Simulation summary

CuAuSi (F-43m), (110) face, film 8.1 angstroms in thickness by vdW-DF3-opt1 => surface energy γ 1.05 J m-2
SnIn2Au6 (C2/m), (010) face, film 8.0 angstroms in thickness by WC (remark: doubtful: it includes the strain energy of another functional's geometry) => surface energy γ 0.41 J m-2
LaAlSi2 (P-3m1), (11-20) surface, 4.2 Å film by r²SCAN => surface energy γ 1.02 J m-2
Zn2OS (I-42d), (110) face, film 8.7 angstroms in thickness by r²SCAN => surface energy γ 0.72 J m-2
VNaCs2O4 (P21/m), (010) face, film 15.3 angstroms in thickness by PET-OMAD-S (machine-learned potential) => surface energy γ 0.33 J m-2
Heusler ScPd2Sn (Fm-3m), (110) surface, 9.2 Å film by HSE (remark: doubtful: it includes the strain energy of another functional's geometry) => surface energy γ 1.26 J m-2
AuPdLaGe2 (P4/nmm), (100) face, film 8.8 angstroms in thickness by r²SCAN => surface energy γ 1.12 J m-2
μ-phase Ni7Ta6, (10-11) face, film 8.2 angstroms in thickness by HISS (remark: doubtful: it includes the strain energy of another functional's geometry) => surface energy γ 3.01 J m-2
CuAu2Ta (P4/mmm), (110) face, film 4.1 angstroms in thickness by HSE (remark: doubtful: it includes the strain energy of another functional's geometry) => surface energy γ 1.60 J m-2
InCu5 (Cmmm), (100) face, film 7.6 angstroms in thickness by LDA (remark: doubtful: it includes the strain energy of another functional's geometry) => surface energy γ 1.57 J m-2
Mn2FeAs (F-43m), (110) surface, 4.0 Å film by PBEsol+SOC => surface energy γ 2.00 J m-2
Co2MoTi3 (P4/mmm), (101) face, film 11.4 angstroms in thickness by EAM (force field) => surface energy γ 1.93 J m-2
Pd10Mn (C2/m), (001) face, film 17.7 angstroms in thickness by r²SCAN (remark: doubtful) => surface energy γ 1.82 J m-2
CuPd2Sc (I4/mmm), (100) face, film 6.0 angstroms in thickness by GGA-PBEsol => surface energy γ 1.81 J m-2
SnZnYb (P63mc), (10-10) face, film 15.9 angstroms in thickness by optB86b-vdW (remark: doubtful: it includes the strain energy of another functional's geometry) => surface energy γ 1.41 J m-2
Sn2Zn2Sr (P21/m), (010) face, film 9.0 angstroms in thickness by GGA-PBEsol => surface energy γ 0.69 J m-2
Ba2GeBi2 (C2/m), (010) face, film 6.9 angstroms in thickness by PET-OMAD-S+D3(BJ) (machine-learned potential) => surface energy γ 0.75 J m-2
La2PdAl2 (C2/m), (001) surface, 9.2 Å film by rev-vdW-DF2 (remark: doubtful: it includes the strain energy of another functional's geometry) => surface energy γ 1.10 J m-2
TaTiO4 (P2/c), (010) face, film 11.3 angstroms in thickness by HSE (remark: doubtful: it includes the strain energy of another functional's geometry) => surface energy γ 1.28 J m-2
RhNaS2 (P-3m1), (11-20) face, film 7.2 angstroms in thickness by HSE (remark: doubtful: it includes the strain energy of another functional's geometry) => surface energy γ 1.06 J m-2
PtV (P4/mmm), (110) face, film 5.7 angstroms in thickness by r²SCAN => surface energy γ 2.80 J m-2
elemental iron (Fe) (Fm-3m), (001) face, film 10.2 angstroms in thickness by vdW-DF-C09 (remark: doubtful: it includes the strain energy of another functional's geometry) => surface energy γ 3.61 J m-2; vs experiment: Fe (Im-3m): mean surface energy = 1.95 J/m²
Zr2YN3 (I4/mmm), (001) face, film 20.9 angstroms in thickness by r²SCAN => surface energy γ 1.70 J m-2
ZnRh3Nb2 (P4/mmm), (110) face, film 4.1 angstroms in thickness by LDA (remark: doubtful: it includes the strain energy of another functional's geometry) => surface energy γ 2.61 J m-2